Q: What does r2SCAN meta-GGA give for YPtSi (Pnma)?
A: The absorptive part of the interband relative permittivity at 0.5 eV is 35, the absorptive part of the interband relative permittivity at 0.75 eV is 24, the absorptive part of the interband relative permittivity at 1 eV is 17, the absorptive part of the interband relative permittivity at 1.25 eV is 17, the absorptive part of the interband relative permittivity at 1.5 eV is 19 and the absorptive part of the interband relative permittivity at 2 eV is 14.

Q: What does r²SCAN+U give for Ba3Ni6V2O8(AsO4)4 (P1)?
A: The electron DOS effective mass is 14 mₑ, the effective DOS Nc (T = 300 K) is 1.3e+21 cm^-3, the energy difference from the first conduction band to the next with the same spin is 0.05 eV, the absolute energy difference between the majority- and minority-spin conduction band edges is 0.03 eV, the effective mass of a hole (m*h) is 5.4 mₑ and the density of states effective mass of holes is 8.7 mₑ.

Task: estimate the r2SCAN meta-GGA result for La6MgSn2S14 (P3).
Answer: elastic tensor component C11 102 GPa, elastic tensor component C12 35.5 GPa, elastic tensor component C13 48.0 GPa, elastic tensor component C33 71.5 GPa, elastic tensor component C44 36.2 GPa and elastic tensor component C14 -2.8 GPa

Task: estimate the r2SCAN meta-GGA result for Zr2Au (I4/mmm).
Answer: absorptive part of the interband relative permittivity at 3 eV 14 and absorptive part of the interband relative permittivity at 5 eV 7.9

Q: What does r2SCAN meta-GGA give for Ca3Zr2NbN6 (C2/m)?
A: The unscreened Drude plasma frequency ħω_p is 3.54 eV, the unscreened plasma energy (minimum over polarisation directions) is 3.44 eV, the position of the lowest plasmon resonance is 1.30 eV, the width of the transparent window on the high-energy side of the plasmon is 0.99 eV, the solar energy absorption of an opaque layer is 64 % and the daylight transmittance of a 10 nm film is 76 %.

Task: estimate the r2SCAN meta-GGA result for CuMnGaS4 (P4_122).
Answer: Ga 4p electron count per atom (filled states) 1.7, S 3p electron count per atom (filled states) 4.7 and VBM-referenced center of mass of the occupied S 3p partial DOS -3.57 eV

Q: What does r2SCAN meta-GGA give for Ta2NbWCo2 (Fmm2)?
A: The elastic tensor component C44 is 93.9 GPa, the elastic tensor component C55 is 95.1 GPa and the elastic tensor component C66 is 97.2 GPa.

Task: estimate the HSE06 hybrid DFT result for CsTb2Ag3Te5 (Cmcm) (remark: 4f levels left out).
Answer: calculated bandgap energy 1.61 eV

Task: estimate the r2SCAN meta-GGA result for Mg3Ag4Ga2 (C2/m).
Answer: enthalpy of formation -0.13 eV/atom

Q: What does r²SCAN+rVV10 give for Ho5Sb3 (P6_3/mcm)?
A: The M_tot (excl. 4f) is 0.81 μB per formula unit, the magnetization μ₀M without 4f moments is 0.044 T and the Fermi-level spin polarization in percent (4f moments excluded) is -12.

Task: estimate the r²SCAN+rVV10 result for RbTlGa2Cl8 (R-3).
Answer: mean atoms-in-molecules (AIM) charge on Rb 0.90 e, mean atoms-in-molecules (AIM) charge on Tl 0.81 e, mean atoms-in-molecules (AIM) charge on Ga 1.65 e and mean atoms-in-molecules (AIM) charge on Cl -0.63 e

Task: estimate the r²SCAN+rVV10 result for Ga2Te5 (digallium pentatelluride) (I4/m).
Answer: elastic tensor component C16 -6.7 GPa

Q: What does HSE06 hybrid DFT give for CsGaGeO4 (P6_3)?
A: The calculated bandgap energy is 5.18 eV.

Q: What does r2SCAN meta-GGA give for BaMg2P2 (I4/mmm)?
A: The enthalpy of formation is -1.10 eV/atom.

Q: What does r2SCAN meta-GGA give for ScRuRhSi2 (I-4m2)?
A: The avg. Im ε_inter for λ from 800 to 2500 nm is 20.

Task: estimate the r2SCAN meta-GGA result for GdScGe (I4/mmm).
Answer: absorptive part of the interband relative permittivity at 3 eV 11 and absorptive part of the interband relative permittivity at 5 eV 8.9